First-principles data

| formula | system | functional | remark | Bader charge of O (ground state) [e] | Bader charge of O (with the core hole, counting its charge) [e] | adsorbate's gain of Bader electrons with the core hole (which overstates the charge transfer) |
|---|---|---|---|---|---|---|
| hydroxyl-covered monoclinic ZrO2(-111) with a bridging OH density of 4.5 × 10¹⁴ cm⁻² | O atom (bonded to H and C; donating an H bond to O) of intact adsorbed tBuCOOH, θ = 0.75 nm⁻² | r2SCAN on r2SCAN+rVV10 geometries | at best metastable, as a reacted form is lower | -1.25 | -0.74 | 0.15 |